{"compound": "K2Cu2USe4", "space_group": "C2/m", "method": "r2SCAN+rVV10 shifted to the HSE06 gap", "refractive index n (λ → ∞)": 2.51, "high-frequency dielectric constant": 6.29, "optical constant n at 589 nm": 2.97, "optical anisotropy Δn in the long-wavelength limit": 0.317, "birefringence at 589 nm": 0.805, "direct-transition absorption onset at α = 1 × 10⁴ cm⁻¹ [eV]": 1.98}
{"compound": "NaNpF5", "space_group": "C2/c", "method": "r2SCAN shifted to the HSE06 gap", "refractive index n (λ → ∞)": 1.43, "high-frequency dielectric constant": 2.05, "optical constant n at 589 nm": 1.44, "optical anisotropy Δn in the long-wavelength limit": 0.041, "birefringence at 589 nm": 0.041, "Abbe number": 66}